Simulation summary

With DFT-HSE06, we obtain for the Nb–La complex (Nb_Zr–La_Zr) in monoclinic zirconia (charge +1, spin 1/2, about C1 symmetry, nucleus: Zr with 7 O at 2.01 to 2.50 Å, 2.21 Å from the atom with the most spin) (remark: a lower, rearranged state exists) a quadrupole interaction constant eQV_zz/h for zirconium-91 of -54.6 MHz, an EFG asymmetry (Vxx − Vyy)/Vzz of 0.20, a site spin magnetisation (Voronoi-cell integration) of -0.016 electrons, a s-orbital spin population in the atom's PAW sphere of -0.003 electrons and a d contribution to the site's PAW-sphere spin magnetisation of -0.012 electrons.